DFT results

DFT-r2SCAN predicts that Ba$_{5}$LaIn$_{6}$ (#71) has a 5d-projected local density of states at the Fermi level per eV per barium atom of 0.45, a 5d-projected local density of states at the Fermi level per eV per lanthanum atom of 0.80, a 4f-projected local density of states at the Fermi level per eV per lanthanum atom of 0.081, a 5s-projected local density of states at the Fermi level per eV per indium atom of 0.042 and a 5p-projected local density of states at the Fermi level per eV per indium atom of 0.61. DFT-r2SCAN gives RuP4 (C2/c) an average atomic basin volume of ruthenium from Bader analysis of 15.2 Å^3 and an average atomic basin volume of phosphorus from Bader analysis of 16.1 Å^3.